Calculated properties

Within HSE06, RbSnAlF6 (space group P1) (remark: doubtful: it includes the strain energy of another functional's geometry) is found to have a formation energy of -3.08 eV per atom.
Within PET-OMat-S (machine-learned potential), PbGe$_2$Te$_3$ (space group Cm) is found to have a formation energy of -0.19 eV per atom.
Within r2SCAN+rVV10, Co$_7$Ir (space group Fm-3m) is found to have a formation energy of -0.01 eV per atom.
BaAu3B2 (space group P6/mmm) was studied in TM (remark: doubtful: it includes the strain energy of another functional's geometry), where its formation energy equals 0.20 eV per atom.
PtNiCo$_2$La$_2$As$_4$ (space group C222) was studied in HSE06 (remark: doubtful), where its formation energy equals -0.96 eV per atom.
Within PBEsol+D3(BJ), Hg$_2$CdMg$_3$S$_6$ (space group C2/m) (remark: doubtful: it includes the strain energy of another functional's geometry) is found to have a formation energy of -0.83 eV per atom.
Ga$_6$Sb$_3$SeS$_2$ (space group C2/m) was studied in PET-OMAD-S (machine-learned potential), where its formation energy equals -0.15 eV per atom.
Within PBEsol, GaIn$_6$NAs$_6$ (space group R3m) is found to have a formation energy of -0.01 eV per atom.